DFT results

With RPBE on r2SCAN geometries, we obtain for solute Al atoms in tantalum nitride in P-6m2 (chemical potentials bounded by the elemental phases or spontaneous vacancy formation, competing compounds not considered) (remark: not checked against measurements) a Q_int (equilibrium, Ta-rich, from the most stable site) of 9.26 eV and a Q_int (equilibrium, N-rich, from the most stable site) of 11.15 eV. Calculations on the reaction Mo(cht)(CO)3 → Mo(cht)(CO)2* + CO (Mo(cht)(CO)3 = tricarbonyl(cycloheptatriene)molybdenum) at a full inhibitor layer of acetic acid (bound by AcOH + OH* → C2H3O2* + H2O; 5.4 per nm²), less one molecule per cell, on OH-terminated amorphous Al2O3 (7.2 OH nm⁻²) (surface cell area 1.11 nm², p = 10 Pa) with transition-state theory on r2SCAN+rVV10 (remark: not checked against measurements; a spectator ligand has slipped on or left its metal; one patch of a glass that a learned potential made; the reference layer relaxed to a lower form; the slab has a lower form; with estimated vibrations) yield a log10(net TOF / s⁻¹) at 150 °C, without competing reactions of -23.6, a log10(net TOF / s⁻¹) at 250 °C, without competing reactions of -19.5 and a log10(net TOF / s⁻¹) at 350 °C, without competing reactions of -16.7. Calculations on an O atom (in Cl3H2HfO3Sn; bonded to H, Sn and Hf) of the adsorbed product of the step Sn-O-H* + HfCl4 → Sn-O-HfCl3* + HCl (earlier: SnCl4 binds at O-H and loses Cl as HCl, then H2O replaces the grafted group's Cl with OH, releasing HCl (three times)) on α-cristobalite SiO2(101) surface with 4.9 single silanol groups per nm² (coverage 0.61 × 10¹⁴ cm⁻²) with HSE06 ΔSCF on r2SCAN+rVV10 geometries (remark: its lab check passed, but had no case like this; the product may have lower forms) yield an O 1s binding energy (referenced to the vacuum level of the adsorbate-free surface, calibrated to one measured line) of 538.54 eV and an O 1s BE shift from the substrate signal of 0.59 eV. Calculations on gaseous TeHPh (name: hydrido(phenyl)tellurium) with ωB97M-V//ωB97X-D3(BJ) yield a ΔE for cation relaxation from the neutral equilibrium structure of -0.41 eV. With r²SCAN, we obtain for a Ga atom (bonded to 5 O at 1.86 to 2.27 Å) in amorphous InGaZnO4 (a-InGaZnO4) (no defects, quench #8) (remark: such values missed their lab check; a learned potential made the glass) a nuclear quadrupole coupling constant C_Q of ⁷¹Ga of -19.4 MHz and a quadrupolar asymmetry parameter ηQ of 0.58. With r2SCAN+rVV10, we obtain for a free-standing (110) film of 8 cation layers cut from polar orthorhombic (Pca21) Hf0.5Zr0.5O2 (polar axis c, Hf and Zr in alternate planes, at -1.5% biaxial strain, bare) (remark: this method missed its lab check) a surface relaxation of the metal-layer spacing d_1,2 compared with the bulk crystal (first layer outermost, mean of both surfaces) of -16.5 %, a surface relaxation of the metal-layer spacing d_2,3 compared with the bulk crystal (first layer outermost, mean of both surfaces) of 7.5 %, a surface relaxation of the metal-layer spacing d_3,4 compared with the bulk crystal (first layer outermost, mean of both surfaces) of -5.2 % and a surface relaxation of the metal-layer spacing d_4,5 compared with the bulk crystal (first layer outermost, mean of both surfaces) of 3.0 %. Calculations on an isolated K⁰–Bi⁰ atom pair (vs. Ecm, classical scattering on the repulsive part of V(r), lowest state found) with scalar-relativistic CCSD(T) (remark: not checked against measurements) yield a transport cross section at 100 eV of 5.18 Å², a transport cross section at 300 eV of 3.10 Å², a transport cross section at 1000 eV of 1.62 Å² and a transport cross section at 3000 eV of 0.832 Å². Calculations on the gas-phase reaction InH2(nPr) → InH3 + propene with transition-state theory on CCSD(T)//PBE0-D3(BJ) (remark: not checked against measurements) yield a common logarithm of the unimolecular rate coefficient in the high-pressure limit (s⁻¹), 200 °C of -2.7, a common logarithm of the unimolecular rate coefficient in the high-pressure limit (s⁻¹), 300 °C of 0.0 and a common logarithm of the unimolecular rate coefficient in the high-pressure limit (s⁻¹), 400 °C of 1.9. Calculations on Si-O scission by HF with HCl (aqueous, SiO2 modeled as the cluster Si(OSiH3)(OH)2-OSiH3) (reactants plus 3 explicit H2O, preformed etchant complex conc. 1 M, associative mechanism) with PBE0-D3(BJ)/SMD//B3LYP-D4 (remark: this method missed its lab check; the change with temperature is unreliable) yield a log10 of the reaction rate per bond in 1/s from the Eyring equation at 80 °C with the preassociated etchant complex at 1 M of 1.6. Calculations on the etch step *WOF3 + *F → WOF4(g) (the W is an adatom, and takes F from the terrace) on W(110) with 8.0 F per nm² on its terrace (1.13 nm² cell) with transition-state theory on RPBE//r2SCAN+rVV10 (remark: not checked against measurements; the products lie above the transition state) yield a log10 of the rate constant for crossing the barrier (in s⁻¹) at 25 °C of -2.9, a log10 of the rate constant for crossing the barrier (in s⁻¹) at 250 °C of 3.6 and a log10 of the rate constant for crossing the barrier (in s⁻¹) at 600 °C of 7.1. With PBEsol ΔSCF on r2SCAN+rVV10 geometries, we obtain for an F atom (bonded to Hf) of intact adsorbed HfF4 on clean Ru(0001) surface (coverage 0.99 × 10¹⁴ cm⁻²) (remark: its lab check passed, but had no case like this) a F 1s core-level binding energy (CLBE, Fermi-level reference, aligned to one measured peak) of 684.32 eV. With r²SCAN, we obtain for an O atom (bonded to 3 Ga; to 2 Ga without the defect; 3.04 Å from the defect) at an O vacancy (charge 0; the missing O was bonded to 3 Ga; nearest metals Ga at 1.7 Å, Ga at 1.9 Å, Ga at 3.1 Å, Ga at 3.2 Å and Ga at 3.7 Å) in amorphous Ga2O3 (a-Ga2O3) (remark: not checked against measurements; a learned potential made the glass; includes a lasting rearrangement of the glass; with the core hole its sign may differ) an initial-state O 1s binding energy relative to the average for oxygen in the defect-free film of -0.18 eV and a ΔEB(O 1s, initial state) with respect to the same site in the defect-free cell of 0.34 eV. With RPBE//r2SCAN+rVV10, we obtain for the reaction BuSH → C4H9S* + H* (by C-H scission; BuSH = butanethiol) on clean Mo(110) surface (simulation cell cross-section 1.12 nm²) (remark: not checked against measurements) a ΔE_rxn (separated reactants → adsorbed products) of -0.65 eV. With optB86b-vdW on r2SCAN geometries, we obtain for germanium diffusing interstitially in tantalum carbide in Fm-3m (remark: not checked against measurements) a migration energy for three-dimensional diffusion of 3.48 eV, a highest saddle-point energy along the Ge diffusion path relative to bulk Ge of 12.45 eV, a ΔE (true interstitial − most stable form, on a host atom's site) of 1.35 eV and an interstitial migration energy Em along a path that never takes a substitutional site of 2.13 eV. Calculations on a self-supporting film (orientation (0001), thickness 0.8 nm) of molybdenum phosphide in P-6m2 (5 atomic layers thick, Mo-terminated top and bottom, top side covered with 5.5 ordered F adatoms per nm², current in the [11-20] direction at 300 K) with RPBE on rescaled r2SCAN geometries (remark: not checked against measurements) yield a ballistic conductance per unit width for a Fermi level shift of -0.2 eV of 8.12 G₀/nm, a ballistic conductance per unit width for a Fermi level shift of -0.1 eV of 7.37 G₀/nm, a ballistic conductance per unit width for a Fermi level shift of +0.1 eV of 5.30 G₀/nm and a ballistic conductance per unit width for a Fermi level shift of +0.2 eV of 5.09 G₀/nm. With PBEsol on HSE06 geometries, we obtain for a vacancy on the yttrium sublattice in cubic yttrium oxide (charge -2, spin 1/2, on the Y site with 6 O at a mean 2.28 Å, about C1 symmetry, nucleus: Y with 6 O at 2.24 to 2.30 Å, 4.37 Å from the atom with the most spin) (remark: this charge is never the stable one) a Voronoi spin population of the atom of 0.001 electrons. With PBE0-D3(BJ)//ωB97X-D3(BJ), we obtain for the gas-phase dissociative ionization e⁻ + Hf(iPr)Cl3 → Hf(iPr)Cl2 + Cl⁺ + 2 e⁻ (remark: not checked against measurements) a 0 K thermochemical threshold energy of 18.39 eV. Calculations on the reaction N-H* + CoCp(CO)2 → N-Co(CO)2* + CpH (CoCp(CO)2 = dicarbonyl(cyclopentadienyl)cobalt) on amorphous Si3N4 with 4.3 NH2 and 4.3 NH per nm² (1.16 nm² cell, gas at 10 Pa) with transition-state theory on ωB97M-V//r2SCAN+rVV10 (remark: r2SCAN+rVV10 missed its lab check on sticking probabilities; its edge-sharing tetrahedra may be unusually reactive; one patch of a glass that a learned potential made; the slab has a lower form; with estimated vibrations) yield a log10(net TOF / s⁻¹) at 150 °C, without competing reactions of -17.5, a log10(net TOF / s⁻¹) at 250 °C, without competing reactions of -14.6, a log10(net TOF / s⁻¹) at 350 °C, without competing reactions of -12.7 and a log10(net TOF / s⁻¹) at 450 °C, without competing reactions of -11.2. With rev-vdW-DF2, we obtain for single Hf atom on freestanding 1H-NbS2 monolayer with one S vacancy in the top S layer (at the transition state for crossing the sheet) a Δz from the sheet mid-plane (positive upward) of 0.59 angstrom, a Bader charge of Hf of 1.80 e, a Hirshfeld atomic spin moment, Hf of 0.00 μ_B, a total magnetisation of 0 μ_B, a d_min(Hf–S) of 2.42 angstrom and a d_min(Hf–Nb) of 3.02 angstrom. With rev-vdW-DF2//r2SCAN+rVV10, we obtain for the removal of one surface atom as SiCl4(g) on Si(111), with one Cl on each top Si atom, after adsorbing 10.4 Cl per nm² (1.15 nm² cell) (remark: not checked against measurements; a rebuilt layer, which a real surface needn't reach; an upper bound) an energy required for removal at the least strongly held site found, any ligands being taken from the surface of 3.45 eV. With harmonic transition-state theory on rev-vdW-DF2, we obtain for the reaction N(CH3)2* → CH3NCH2* + H* on Al-terminated γ-TiAl(110) (remark: this method missed its lab check on barriers) a decadic logarithm of the forward rate coefficient in s⁻¹ at 200 °C of 1.8, a decadic logarithm of the forward rate coefficient in s⁻¹ at 300 °C of 3.8, a decadic logarithm of the forward rate coefficient in s⁻¹ at 400 °C of 5.2 and a log10 of the backward rate constant in site⁻¹ s⁻¹ at 300 °C and unit coverages of 3.7. With HISS, we obtain for oxygen vacancy near the a-Al2O3/a-In3GaZn2O8 interface (1.4 Å into the amorphous Al2O3 from interface 2, total charge +1, reaction: H in the O vacancy → the vacancy + H on a nearby anion) (remark: one path at one site in one model; the products have a lower arrangement; not checked against measurements) an activation energy of the reverse reaction of 0.77 eV and a ΔE = E_final − E_initial of 1.46 eV. Calculations on an N dangling bond (backed by two Si and one Ga) near the interface of Si3N4 on the polar faces of Al0.25Ga0.75N (1.4 Å into the amorphous Si3N4 from interface 1, the metal face, (0001), of Al0.25Ga0.75N against Si3N4, total charge 0, reaction: N• + H2 → N-H + H) with HSE06 (remark: one path at one site in one model; the dangling bond's spin starts on another atom; an end point may not be fully relaxed; not checked against measurements) yield an activation barrier in the forward direction of 0.55 eV, an activation energy of the reverse reaction of 0.54 eV and a ΔE = E_final − E_initial of 0.02 eV. With rev-vdW-DF2 with HSE06 band edges, we obtain for a gadolinium-on-hafnium substitution in hafnium oxide in Pca21 (atoms exchanged with reservoirs of the pure elements) (remark: the guest's 4f shell is frozen; not checked against measurements) a defect formation energy at mid-gap of 0.90 eV and an equilibrium charge state for a mid-gap Fermi level of -1 e. Calculations on Ir(CH2CHCH)(CO)3* → Ir(CO)3* + CH2CHCH* on Ir(111) with harmonic transition-state theory on RPBE//rev-vdW-DF2 yield a decadic logarithm of the forward rate coefficient in s⁻¹ at 200 °C of 13.0, a decadic logarithm of the forward rate coefficient in s⁻¹ at 300 °C of 13.1, a decadic logarithm of the forward rate coefficient in s⁻¹ at 400 °C of 13.1 and a log10 of the backward rate constant in site⁻¹ s⁻¹ at 300 °C and unit coverages of 5.2. Calculations on an In atom (in C2H6In; bonded to 2 C, and to 2 Ni and 2 Al of the surface) of reacted InMe3 (split into C2H6In (on Al and Ni) and CH3 (on Al and Ni)) on bare NiAl (110) substrate (coverage 1.08 × 10¹⁴ cm⁻²) with r2SCAN ΔSCF on r2SCAN+rVV10 geometries (remark: not checked against measurements; other products may be lower) yield a core-level In 3d5/2 binding-energy shift (relative to In bonded to 3 C in gaseous InMe3, after adding the adsorbate-free surface's work function) of -2.03 eV, an initial-state part of the In 3d5/2 shift (relative to In bonded to 3 C in gaseous InMe3, after adding the adsorbate-free surface's work function) of 0.86 eV and a final-state (screening) part of the In 3d5/2 shift (relative to In bonded to 3 C in gaseous InMe3, after adding the adsorbate-free surface's work function) of -2.89 eV. With ωB97M-V//ωB97X-D3(BJ), we obtain for the gas-phase ion-pair formation e⁻ + WO2(OEt)2 → WO(OEt)2⁺ + O⁻ + e⁻ (remark: not checked against measurements) a 0 K thermochemical threshold energy of 12.46 eV. Calculations on the reaction [C6H6N]* + Ru(EtCp)2 → EtCp* + [C6H6N]Ru(EtCp) (Ru(EtCp)2 = bis(ethylcyclopentadienyl)ruthenium) at a full inhibitor layer of aniline (bound by aniline + OH* → C6H6N* + H2O; 4.2 per nm²) on Cu2O(100) model of the Cu native oxide, with 5.6 bridging OH sites per nm² (simulation cell cross-section 1.43 nm²) with optB88-vdW//r2SCAN+rVV10 (remark: not checked against measurements; a surface atom is drawn up, over an unknown barrier; from a constrained structure, not a true saddle) yield a saddle-point energy relative to the isolated reactants of 4.35 eV and an activation barrier relative to the adsorbed state of 5.27 eV. Calculations on an ordered monolayer of the amine C18H39N (R-NH2 → RNH2*, R = octadecyl) on bare Cu(111) (5.21 molecules per nm², 2 per cell) with BEEF-vdW on rev-vdW-DF2 geometries (remark: this kind of calculation missed its lab check; such changes were mostly too negative) yield a change in work function after coating (Δφ) of -2.91 eV. With RPBE on rescaled r2SCAN geometries, we obtain for a self-supporting film (orientation (110), thickness 1.17 nm) of gold in Fm-3m (8 monolayers) (remark: not checked against measurements) a per-atom excess energy E_exc vs. bulk (0 K) of 0.131 eV/atom and an excess energy per unit nominal surface area at 0 K of 0.68 J/m^2. With r2SCAN+rVV10//rev-vdW-DF2, we obtain for the reaction Ru(tmm)* → Ru(CH2C(CH)CH2)* + H* on Al-terminated RuAl(100) (tmm: trimethylenemethane) (remark: the same calculation in rev-vdW-DF2 missed its lab check; the barrier may be too low, as DFT didn't follow the whole path) an activation energy (Ea) relative to the adsorbed reactant state of 1.81 eV. With LDA, we obtain for perovskite (BaTiO3)_8 containing 1 substitutional Mg at Ba positions (unstressed P4mm structure, pseudo-cubic axes ordered a ≤ b ≤ c) (remark: the same calculation in r2SCAN+rVV10 missed its lab check; the cell is polar, so this may be a frozen ferroelectric's response) a soft phonon frequency for polarization along a of 99 1/cm, a frequency of the b-polarised soft phonon of 99 1/cm, a soft-mode wavenumber along c of 163 1/cm, a soft-mode dielectric strength normalised to the sum over all polar phonons (E ∥ a) of 0.19, a soft-mode dielectric strength normalised to the sum over all polar phonons (E ∥ b) of 0.19 and a relative contribution of the soft mode to the lattice dielectric constant along c of 0.14.